DFT results

compound; system; method; remark; result
clean Mo(110); C atom (bonded to 3 H and Al) of intact adsorbed AlHMe2, areal coverage of 0.89 per square nanometer; RPBE ΔSCF on r2SCAN+rVV10 geometries; "its lab check passed, but had no case like this; partly dissociated, with a bond stretched by over 18%; at best metastable, as a reacted form is lower"; BE(C 1s) relative to the Fermi edge with single-line experimental calibration 283.56 eV
clean W(110); reaction AlCl3 → AlCl2* + Cl* (dissociative adsorption), periodic surface cell, 1.13 nm²; RPBE//r2SCAN+rVV10; not checked against measurements; "binding energy before reaction (negative if bound) -1.38 eV; ΔE_rxn from the separated reactants to the product -1.48 eV; reaction energy ΔE, separated reactants → product, at the most favorable site found -1.59 eV"
MFM capacitor at 0 V (ferroelectric: Pca21 Hf0.5Zr0.5O2 (111), both electrodes: Pt (111)); 6 cation planes thick, ordered alloy, fcc Pt strained to fit the film, abrupt single-domain model, polarization counted from cubic fluorite, with Nb in place of all the outermost cations and 1/2 O added for each outermost cation at its top interface, polarized toward the top interface, at the interface that the polarization points toward; r2SCAN+rVV10; "not checked against measurements; an electrode reconstructed; the film became distorted at an interface; the film reconstructed here"; "areal density of O(film)–Pt(electrode) contacts 8.8 per nm²; minimum O(film)–Pt(electrode) interatomic distance d_min 2.04 Å; mean contact distance d(O_film–Pt_electrode) 2.17 Å; areal density of Nb(film)–Pt(electrode) contacts 15.5 per nm²; minimum Nb(film)–Pt(electrode) interatomic distance d_min 2.78 Å; mean contact distance d(Nb_film–Pt_electrode) 3.16 Å"
amorphous HfSiO4 network; reaction Si-O + CH3OH → Si-OCH3 + H-O of one molecule with one Si-O bond, one site chosen for a low-lying TS, bond length 1.6 Å, attacked Si neighbors: 4 O, leaving O neighbors: 1 Si + 1 Hf, Si–O–Hf angle: 151°; r2SCAN+rVV10; "a learned potential made the glass; the attacked bond doesn't fully break"; ΔE_ZPE at the TS (vs. free gas + empty glass) -0.03 eV